A slab model of the (100) surface of Mg2Ir3Zn6 (~9 Å thick, indexed on the ordered crystal's axes, outermost Mg replaced by Ca) was studied in hybrid DFT (HSE06), where its work function φ equals 3.14 eV. Within HISS, the (110) surface of W3Mo2Ni in Amm2 (7.8 Å film) (remark: doubtful: it includes the strain energy of another functional's geometry) is found to have a surface energy of 3.57 J/m^2.